Calculations on monoclinic Sn3AsTe2 (space group C2/m) with DFT (r2SCAN) yield a minimum interatomic distance of 2.895 Å.

Calculations on monoclinic CuIrS2 (space group C2/m) with hybrid DFT (HSE06) yield a minimum interatomic distance of 2.195 Å.

Calculations on monoclinic Sr3RuC4 (space group C2/m) with DFT (r2SCAN) yield a minimum interatomic distance of 1.289 Å.

With hybrid DFT (HSE06), we obtain for monoclinic Na5InS4 (space group P21/m) a minimum interatomic distance of 2.467 Å.

Calculations on monoclinic Sr2PdGe2 (space group C2/m) with DFT (r2SCAN) yield a minimum interatomic distance of 2.425 Å.

With hybrid DFT (HSE06), we obtain for SrMoO4 (space group P21/c) a minimum interatomic distance of 1.749 Å.

With DFT (PBEsol), we obtain for monoclinic V2Se3 (space group P21/m) a minimum interatomic distance of 2.363 Å.

With hybrid DFT (HSE06), we obtain for Ga2SeTe2 (space group Cc) a minimum interatomic distance of 2.355 Å.